Simulation summary

DFT (PBE) gives the (001) surface plane of rock-salt indium nitride (11.8 Å film) an avg. NN distance r_NN of 2.336 angstrom, a film thickness t from the outermost nuclear positions of 9.382 angstrom and a separation of the closest pair of atoms of 2.331 angstrom.